Within r2SCAN meta-GGA, Pb3ZrTiRuO9 in #38 is found to have a magnetization M of 0.13 μ_B/atom.
Within DFT-LDA, HgZn2S2Se in P3m1 is found to have a VRH shear modulus G of 25.16 GPa, an E_VRH of 67.59 GPa, an elastic modulus C11 of 105.6 GPa, an elastic modulus C12 of 49.66 GPa, an elastic modulus C13 of 50.77 GPa and an elastic modulus C33 of 137.0 GPa.
Within WC, Pt2VTeSe5 in #8 is found to have a magnetization M of 0.10 μ_B/atom.
Mg3SnSi2O8 in #12 was studied in HSE06 hybrid DFT, where its heat of formation equals -2.50 eV/atom.